{"formula": "intermetallic Ru₂AgGa₄", "sg": "I4/mmm", "xc": "PET-OMat-S (machine-learned potential)", "remark": "without LO-TO splitting", "highest optical phonon frequency at Γ [cm⁻¹]": 237}
{"formula": "Hg3S2Se", "sg": "P31m", "xc": "Stillinger-Weber (force field)", "remark": "without LO-TO splitting", "highest optical phonon frequency at Γ [cm⁻¹]": 343}
{"formula": "titanium oxide (TiO₂)", "sg": "Pna2₁", "case": "-1% uniaxial strain along [010]", "lab value": "unstrained TiO2 (rutile, P42/mnm): highest zone-centre phonon = 826 cm⁻¹ (Raman-active B2g mode)", "xc": "r2SCAN", "remark": "without LO-TO splitting", "highest optical phonon frequency at Γ [cm⁻¹]": 1010}
{"formula": "sodium lithium niobium sulfide (NaLiNb₂S₄)", "sg": "P3̄m1", "xc": "LDA", "remark": "without LO-TO splitting", "highest optical phonon frequency at Γ [cm⁻¹]": 436}
{"formula": "intermetallic CoCu₄In", "sg": "F4̄3m", "xc": "PBEsol", "remark": "not the ground state; without LO-TO splitting", "highest optical phonon frequency at Γ [cm⁻¹]": 375}
{"formula": "AgAcPH", "sg": "P4/nmm", "case": "+2.4% shear strain between [100] and [001]", "xc": "SevenNet-0 (machine-learned potential)", "remark": "without LO-TO splitting", "highest optical phonon frequency at Γ [cm⁻¹]": 917}
{"formula": "barium vanadium oxide (Ba₂VO₄)", "sg": "I4/mmm", "case": "+3% biaxial strain in the (100) plane", "xc": "HSE06", "remark": "without LO-TO splitting", "highest optical phonon frequency at Γ [cm⁻¹]": 574}
{"formula": "sodium rubidium nitride (NaRb₂N)", "sg": "C2", "xc": "WC", "remark": "without LO-TO splitting", "highest optical phonon frequency at Γ [cm⁻¹]": 388}
{"formula": "intermetallic TiGa₂Al", "sg": "I4/mmm", "xc": "PET-OMat-S (machine-learned potential)", "remark": "without LO-TO splitting", "highest optical phonon frequency at Γ [cm⁻¹]": 334}
{"formula": "tungsten iron silicide (WFe₃Si₂)", "sg": "P4/mmm", "case": "-0.75% uniaxial strain along [100]", "xc": "r2SCAN", "remark": "without LO-TO splitting", "highest optical phonon frequency at Γ [cm⁻¹]": 472}
{"formula": "lanthanum platinum aluminum germanide (LaPtAl₄Ge₂)", "sg": "R3̄m", "xc": "PBEsol", "remark": "without LO-TO splitting", "highest optical phonon frequency at Γ [cm⁻¹]": 316}
{"formula": "Ca2YS3", "sg": "P-3m1", "case": "+1.5% uniaxial strain along [0001]", "xc": "PET-OMat-S (machine-learned potential)", "remark": "without LO-TO splitting", "highest optical phonon frequency at Γ [cm⁻¹]": 292}
{"formula": "intermetallic NiAu₂CuSn₂", "sg": "Immm", "case": "at 8 GPa", "xc": "r2SCAN", "remark": "without LO-TO splitting", "highest optical phonon frequency at Γ [cm⁻¹]": 212}
{"formula": "copper tin gallium oxide (CuSn₂GaO₄)", "sg": "C2/m", "xc": "HSE06", "remark": "without LO-TO splitting", "highest optical phonon frequency at Γ [cm⁻¹]": 654}
{"formula": "half-Heusler CuMgBi", "sg": "F-43m", "xc": "optB88-vdW", "remark": "without LO-TO splitting", "highest optical phonon frequency at Γ [cm⁻¹]": 179}
{"formula": "ordered Sr₀.₅Ca₀.₅I₂", "sg": "P2/m", "case": "-1% biaxial strain in the (100) plane", "xc": "rev-vdW-DF2", "remark": "without LO-TO splitting", "highest optical phonon frequency at Γ [cm⁻¹]": 192}